{"formula": "zinc-blende AlAs", "case": "germanium atom occupying an aluminum lattice site, energetically preferred configuration in each charge state", "xc": "HSE06", "remark": "not checked against measurements", "transition level above valence band (+1/0) [eV]": 1.85, "pressure coefficient of the transition level's height above the valence band (+1/0) [meV/GPa]": 32, "pressure coefficient of the transition level's depth below the conduction band (+1/0) [meV/GPa]": -54}